r2SCAN meta-GGA predicts that LiNi2SbTe2 [No. 194] has a bulk modulus of 56 GPa.
r2SCAN meta-GGA gives CsKYSc8Zr5N16 [No. 10] a bulk modulus of 173 GPa.
r2SCAN+rVV10 predicts that scandium sesquitelluride (Sc2Te3) [No. 11] has a bulk modulus of 36 GPa.
r2SCAN meta-GGA gives Y3Pd20Si6 [No. 225] a bulk modulus of 167 GPa.
r2SCAN+rVV10 gives Ca3Pb3Bi6Te16 [No. 166] a bulk modulus of 36 GPa.
r2SCAN meta-GGA gives Rh2AgSn [No. 225] a bulk modulus of 183 GPa.
DFT (PBEsol) predicts that Ti7In2B12 [P-6m2] has a bulk modulus of 204 GPa.
r2SCAN+rVV10 predicts that CsVTeO5 [P21/c] has a bulk modulus of 27 GPa.
r2SCAN meta-GGA gives K11Zr26N39 [P-1] a bulk modulus of 123 GPa.
r2SCAN+rVV10 predicts that ZnGe2I6 [No. 43] has a bulk modulus of 18 GPa.
r2SCAN+rVV10 gives Rb3Lu2Sc7Te12 [No. 12] a bulk modulus of 44 GPa.
r2SCAN+rVV10 predicts that Mg3SnTe2I4 [No. 166] has a bulk modulus of 23 GPa.
r2SCAN+rVV10 gives CuMg2AlSe4 [No. 31] a bulk modulus of 60 GPa.
r2SCAN meta-GGA predicts that HfTaN2 [No. 57] has a bulk modulus of 312 GPa.
r2SCAN meta-GGA predicts that NiIr2O6 [P321] has a bulk modulus of 242 GPa.
r2SCAN meta-GGA gives Co2Ir [No. 164] a bulk modulus of 238 GPa.